HSE06 + one-dimensional multiphonon theory gives substitutional germanium on the nitrogen site in gallium nitride (GaN) (net spin 2 μB at charge +1 and 1 μB at charge 0) (remark: from an extrapolated curve; such values missed their lab check badly, and real capture can be far faster) a direct multiphonon capture cross-section at 300 K (hole capture at charge 0) of 1.3e-17 cm², a direct multiphonon capture cross-section at 150 K (hole capture at charge 0) of 7e-18 cm², a direct multiphonon capture cross-section at 450 K (hole capture at charge 0) of 3.2e-17 cm², a direct multiphonon capture coefficient at 300 K (hole capture at charge 0) of 1.3e-10 cm³/s and an activation energy of the capture cross-section near 300 K (hole capture at charge 0) of 0.04 eV. r²SCAN-D4//ωB97X-D3(BJ) predicts that the gas-phase dissociative electron attachment e⁻ + Co(EtCp)2 → Co(EtCp) + EtCp⁻ (remark: not checked against measurements) has a thermochemical threshold energy at 0 K of 2.48 eV. r2SCAN meta-GGA gives tetragonal (P42/nmc) ZrO2 with Y on 6.25% of the cation sites and compensating vacancies on 1.56% of the O sites (clamped to the polar phase's (001) plane at -3% biaxial strain, in its own lowest orientation, one quasi-random Zr30Y2O63 cell) (remark: not checked against measurements) a shortest edge of the pseudocubic cell of 4.935 Å, a middle edge of the pseudocubic cell of 5.137 Å and a longest edge of the pseudocubic cell of 5.253 Å. PBE0-D3(BJ) on r²SCAN+rVV10 geometries predicts that one triplet O2 molecule in BPSG with an atomic ratio B:P:Si = 3:2:14 (modeled as Si₂₈B₆P₄O₇₅) (at one cell's bottleneck, in a ring of 5 Si, 1 B, 1 P and 7 O atoms, centred 1.99 Å from the nearest atom of the undisturbed glass, closest contact O to O 2.50 Å) (remark: not checked against measurements; the glass is a bond-switching model; the search can miss sites where the gas takes an electron or reacts) has a barrier to permeation (highest point of the easiest path through the glass, relative to the free gas) of 0.69 eV and a barrier to diffusion (highest point of the easiest path through the glass, relative to the lowest site) of 0.83 eV. B2GP-PLYP-D3(BJ)//ωB97X-D3(BJ) gives the gas-phase ion-pair formation e⁻ + Zr(OMe)4(OH2) → Zr(OMe)4⁻ + H2O⁺ + e⁻ (remark: not checked against measurements) a thermochemical threshold energy at 0 K of 13.48 eV. optB88-vdW//r²SCAN+rVV10 gives the reaction O-H* + Zr(NMe2)4 → O-Zr(NMe2)3* + HNMe2 (Zr(NMe2)4 = tetrakis(dimethylamido)zirconium) at a full inhibitor layer of bis(dimethylamino)dimethylsilane (bound by SiMe2(NMe2)2 + H* → SiC4H12N* + C2H7N; 2.1 per nm²), less one molecule per cell, on amorphous SiO2 with 4.1 OH per nm² (1.45 nm² cell) (remark: not checked against measurements; one patch of a glass that a learned potential made; the reference layer relaxed to a lower form; the slab has a lower form) a reaction energy (from the separated reactants to the adsorbed products) of -2.37 eV and a reaction energy (from the separated reactants to the separated products) of -1.58 eV. rev-vdW-DF2 gives Al/Ir-terminated IrAl(110) with adsorbed Al(CH₂CHCH₂)(CH₃) a shortest bond from adsorbate Al to surface Ir of 2.53 Å, a shortest bond from adsorbate Al to surface Al of 2.60 Å, a shortest bond from adsorbate C to surface Ir of 2.20 Å, a shortest bond from adsorbate C to surface Al of 2.33 Å, a longest C-C bond length within the adsorbate of 1.51 Å and a longest Al-C bond length within the adsorbate of 2.19 Å. a collision-limit estimate on r²SCAN-D4//PBE0-D3(BJ) predicts that the gas-phase reaction BiMe2Ph → BiMe2 + Ph (remark: not checked against measurements) has a log10 of an upper bound on the high-pressure rate constant in s⁻¹ (200 °C) of -6.5, a log10 of an upper bound on the high-pressure rate constant in s⁻¹ (300 °C) of -2.1 and a log10 of an upper bound on the high-pressure rate constant in s⁻¹ (400 °C) of 1.0. HSE06 + one-dimensional multiphonon theory gives a fluorine interstitial neighboring a germanium vacancy in Ge (net spin 1 μB at charge 0 and 2 μB at charge -1) (remark: the spin is unsure; from an extrapolated curve; other routes probably dominate; such values missed their lab check badly, and real capture can be far faster) a direct multiphonon capture cross-section at 150 K (hole capture at charge -1) of 1.1e-17 cm², a direct multiphonon capture cross-section at 450 K (hole capture at charge -1) of 3.1e-15 cm², a direct multiphonon capture coefficient at 300 K (hole capture at charge -1) of 1.2e-08 cm³/s and an activation energy of the capture cross-section near 300 K (hole capture at charge -1) of 0.12 eV. PW6B95-D3(BJ)//ωB97X-D3(BJ) predicts that the gas-phase reaction Hf(MeCp)2(CH3)2 + HOSiH2OSiH2OH → Hf(OSiH2OSiH2OH)(MeCp)(CH3)2 + MeCpH (path: direct proton transfer from the second OH; second reactant: a molecular model of a pair of neighbouring silanols; surface modeled: silica; MeCpH: 1-methylcyclopentadiene) (remark: not checked against measurements; part of the path wasn't followed, so the barrier may be higher) has a transition-state enthalpy at 298 K (relative to the separated reactants, singlet path, step 1 of 2) of 65.4 kJ/mol. LAK gives Ag3BO3 in R32 (r2SCAN structure) (remark: its Fermi surface is small, so slight doping could change this greatly; the lattice has imaginary phonons at 295 K in one or more functionals) a product ρλ of resistivity and mean free path (constant mean free path, along a) of 172 ×10⁻¹⁶ Ω m², a product ρλ of resistivity and mean free path (constant mean free path, along c) of 160 ×10⁻¹⁶ Ω m² and a product ρλ of resistivity and mean free path (constant mean free path, from the conductivity's mean over directions) of 168 ×10⁻¹⁶ Ω m². transition-state theory on rev-vdW-DF2//r²SCAN+rVV10 gives the reaction OH* + EtOH → OEt* + H2O (EtOH = ethanol) on hydroxylated monoclinic ZrO2(-111), with 4.5 bridging OH per nm² (1.33 nm² cell, gas at 10 Pa) (remark: this method missed its lab check on sticking probabilities; an upper limit; includes a rearrangement of the surface; no saddle was found) a log10 of the net rate per site in s⁻¹, ignoring competing reactions (150 °C) of 4.5, a log10 of the net rate per site in s⁻¹, ignoring competing reactions (250 °C) of 4.5, a log10 of the net rate per site in s⁻¹, ignoring competing reactions (350 °C) of 4.4 and a log10 of the net rate per site in s⁻¹, ignoring competing reactions (450 °C) of 4.4. r2SCAN meta-GGA gives an In atom (bonded to 5 O; 2.70 Å from the defect) at an O vacancy (charge 0; the missing O was bonded to 4 In; nearest metals In at 1.7 Å, In at 2.3 Å, In at 2.6 Å, In at 2.7 Å and Ga at 3.4 Å) in amorphous multicomponent oxide with In, Ga and Zn cations in a mole ratio of 10:1:1 (remark: such values missed their lab check, which had only other elements; a learned potential made the glass; it may ionize in a larger cell) a quadrupole coupling C_Q of ¹¹⁵In of 364 MHz and a field-gradient asymmetry η of 0.08. r²SCAN+rVV10 predicts that the etch step (*Si)2SiF2 + H2O(g) → (*Si)SiF2(OH) + *SiH (H2O breaking the Si-Si back bond; once the site has reacted with 1 F2) on Si(111):F (1 F per top Si) (1.15 nm² cell) (remark: not checked against measurements; an adsorbed atom starts beneath the surface; other bonds change too) has a reaction energy (from the separated reactants to the product) of -0.95 eV. LAK on r²SCAN geometries gives an In atom (neighbours O at 2.08, 2.09, 2.15, 2.16 and 2.33 Å; nearest metal Zn at 3.11 Å; 3.46 Å from the defect) at interstitial H (charge 0; as H on metal; nearest metals Zn at 1.7 Å, Zn at 1.8 Å, Zn at 2.5 Å, Zn at 2.8 Å and Zn at 2.8 Å) in amorphous indium-zinc oxide (1:3 In:Zn) (remark: a learned potential made the glass; the structure isn't a minimum in HSE06; the isotropic part lacks core polarization; this form is never the stable one in HSE06) an isotropic ¹¹⁵In hyperfine coupling of -37.5 MHz, a principal ¹¹⁵In hyperfine value (smallest in size) of -36.9 MHz, a principal ¹¹⁵In hyperfine value (middle in size) of -37.2 MHz and a principal ¹¹⁵In hyperfine value (largest in size) of -38.3 MHz. PBEsol ΔSCF on r²SCAN+rVV10 geometries gives a C atom (bonded to 3 H and Si; one of 3 alike) of intact adsorbed SiHMe3 on Ru(0001) with one hcp-bound O atom per four top-layer Ru atoms (2×2 periodicity) (coverage 0.99 per nm²) (remark: not checked against measurements; at best metastable, as a reacted form is lower) a core-level C 1s binding-energy shift (relative to C bonded to 3 H and Si in gaseous SiHMe3, after adding the adsorbate-free surface's work function) of -0.59 eV. r²SCAN+rVV10 predicts that polar orthorhombic ZrO₂ containing Sn on 3.12% of cation sites and uncompensated V_O on 3.12% of O sites (stress-free, one quasi-random Zr31SnO62 cell, uniform polarization reversal with oxygen crossing the cation planes, through Pbcm) (remark: not checked against measurements) has a switching barrier of 116.9 meV per formula unit, an energy of the reversed state relative to the start, with the dopants left in place of 12.6 meV per formula unit and a spontaneous polarization (half the charge switched along c) of 66.0 μC/cm². r2SCAN meta-GGA gives a Ga atom (bonded to 4 O at 1.85 to 1.93 Å) in amorphous multicomponent oxide with In, Ga and Zn cations in a mole ratio of 5:1:3 (defect-free, quenched sample 2) (remark: such values missed their lab check; a learned potential made the glass) a quadrupole coupling C_Q of ⁷¹Ga of -10.9 MHz and a field-gradient asymmetry η of 0.83. r2SCAN meta-GGA gives a hydrogen interstitial neighboring a hydrogen interstitial in aluminum nitride (AlN) (charge 0, C3v symmetry, atom: the other of the defect's two H, with 1 H and 3 Al as neighbours) a single-atom (Einstein) wavenumber (stiffest axis, with all other atoms held) of 3066 cm-1, a single-atom (Einstein) wavenumber (middle axis, with all other atoms held) of 1255 cm-1 and a single-atom (Einstein) wavenumber (softest axis, with all other atoms held) of 1251 cm-1. ωB97M-V with measured sublimation enthalpies and rev-vdW-DF2's formation energy of the solid gives the reaction 3 IrF6(g) + 19/6 Si3H8(g) → Ir3Si5(s) + 9/2 SiF4(g) + 38/3 H2(g) (remark: this method missed its lab check) a reaction enthalpy at 298 K of -53.20 eV. ωB97M-V//ωB97X-D3(BJ) predicts that the gas-phase dissociative ionization e⁻ + GaMe3(NMe3) → GaMe2(NMe3) + CH3⁺ + 2 e⁻ (remark: not checked against measurements) has a thermochemical threshold energy at 0 K of 13.12 eV. DD-PBE0 on HSE06 geometries gives a vacancy of Al in θ-Al2O3 in C2/m (charge -2, spin 1/2, on the Al site with 4 O at a mean 1.77 Å, about Cs symmetry, nucleus: O with 4 Al at 1.80 to 2.07 Å, 2.62 Å from the atom with the most spin, mean of 2 alike) an isotropic ¹⁷O hyperfine coupling a of -7.64 MHz, an axial ¹⁷O hyperfine coupling b (A∥ = a + 2b) of -5.27 MHz, a quadrupole coupling eQVzz/h of ¹⁷O of -0.96 MHz and a net spin on the atom (in its Voronoi cell) of 0.027 electrons. r²SCAN+rVV10 gives the reaction Ru(dmbd)(CO)3 → Ru(CO)3* + dmbd* (Ru(dmbd)(CO)3 = tricarbonyl(2,3-dimethylbutadiene)ruthenium) on clean molybdenum (110) surface (1.12 nm² cell) (remark: not checked against measurements) a reaction energy (from the separated reactants to the adsorbed products, with the surface annealed) of -6.16 eV. harmonic transition-state theory on r²SCAN+rVV10//rev-vdW-DF2 gives SiICH₂CHCH₂* → CH₂CHCH₂* + SiI* over Ni-terminated δ-Ni₂Si (100) (b < a < c) (remark: the same calculation in rev-vdW-DF2 missed its lab check on barriers; a bond is so stretched that an adsorbate may be little more than its pieces; the saddle has no imaginary mode on a rigid slab; an earlier saddle may be higher) a log10 of the backward rate constant in s⁻¹ (300 °C, per site at unit coverages) of 5.7.